Calculated properties

Crystal, Symmetry, System, experimental value, Functional, Remark, Result
Mg₅STe₄(100) slab, "I4̄m2, #119", 4.5 Å film, -, mBEEF, "doubtful: the cells may differ in a second way, such as a distortion that only some of them made, so their differences needn't come from the stated change", electron affinity 3.03 eV
MgZnSe₂, "Cm, #8", "Al_Zn (site 1 of 4), 1 in 8", -, HSE, doubtful, substitution energy 1.36 eV
TiPt₃S₈, "P3̄m1, #164", "Sb_Pt (site 1 of 2), 1 in 12", -, r2SCAN+D3(BJ), -, lattice constant a 3.519 Å; lattice constant c 21.49 Å; mean distance from the doped site to its 6 nearest neighbours 2.534 Å; change in volume per atom 1.385 %
Sc4BiAsSe2, P2/m, "neutral Se vacancy (site 2 of 2), 32-atom cell", -, HISS, -, density of states within about 0.4 eV of the Fermi level 0.373 states/eV per atom
Nb₂BAs, "P6₃/mmc, #194", -, -, r2SCAN+D3(BJ), -, volume 14.7 Å³ per atom
Y5P4Sb, R-3m, -, -, r²SCAN, -, lattice constant a 4.061 Å; lattice constant c 50.73 Å; density 4.746 g/cm³; mean distance to the nearest neighbour 2.856 Å; shortest distance between two atoms 2.817 Å
AgOF(010) slab, "C2/m, #12", 9.6 Å film, -, r2SCAN+D3(BJ), -, electron affinity 5.42 eV
SrBi₂O₆, "P3̄1m, #162", "Nb_Bi, 16.7% Nb", undoped SrBi2O6 (P-31m): optical gap 1.93 eV (diffuse reflectance), HSE, -, calculated widest gap near the Fermi level 2.769 eV; calculated gap between filled and empty levels 2.769 eV
GdBiSO₂, "Cm, #8", -, -, rMS-RPBEl, doubtful: it includes the strain energy of another functional's geometry, energy of mixing from GdBiO3 and GdBiS3 in the Cm structure 112.8 meV/atom
RbTlS, P3m1, "Te substituting for S, 1 in 9", -, PET-OMat-S+D3(BJ) (machine-learned potential), -, substitution energy 0.36 eV
SnGe₂SSe₂, "P3m1, #156", -, -, GGA-PBEsol, doubtful: it relaxed to a cell whose proportions differ from the given one's by over 8%, formation energy -0.31 eV per atom
platinum, -, "(101̄0)-oriented film, about 10 Å thick, with Ag for the outermost Pt", -, GGA-PBEsol, -, work function 4.97 eV
HfNb₃V₂N₆, "P3m1, #156", "neutral Va_N (site 1 of 6), 48-atom cell, from the pure elements", -, DFT-LDA, doubtful: it includes the strain energy of another functional's geometry, formation energy 2.90 eV
Ca2Pd3AuAs4, P-4m2, "neutral As vacancy (site 3 of 3), 40-atom cell, from the pure elements", -, r²SCAN, -, formation energy 1.95 eV
aluminium oxychloride, "Pca2₁, #29", "isolated sheet, 2 layers", -, r2SCAN+rVV10, -, ionization energy 8.41 eV
Rb₂NaAlH₆, "Fm3̄m, #225", "Ge_Al, 1 in 4", -, TM, -, calculated widest gap near the Fermi level 1.709 eV; calculated gap between filled and empty levels 0.000 eV
TaPt5, C2/m, "(110) surface, 14.1 Å film", -, HSE, -, calculated band gap 0.00 eV
RuBiO₄(001) slab, "P2₁/c, #14", 3.7 Å film, -, GGA-PBEsol, -, work function 4.88 eV
zinc telluride, "P6₄22, #181", "Co_Zn, 1 in 12", -, GGA-PBEsol, -, substitution energy 1.59 eV
Li₆AsSb(112̄0) slab, "P6̄m2, #187", 9.0 Å film, -, GGA-PBEsol, -, electron affinity 3.21 eV
Ta₂CrSe₄Te₂, "P3m1, #156", -, -, rVV10, not the ground state; doubtful, formation energy -0.48 eV per atom
Sc₁₀SnSiSe₈, "P4/m, #83", -, -, r²SCAN, -, formation energy -1.63 eV per atom
YCu₂Zn₃, "P6/mmm, #191", "Au_Cu, 1 in 12", -, r2SCAN+SOC, doubtful: it includes the strain energy of another functional's geometry, substitution energy -0.61 eV
Zr₃In, -, "(0001)-oriented film, about 10 Å thick", -, HISS, -, calculated band gap 0.00 eV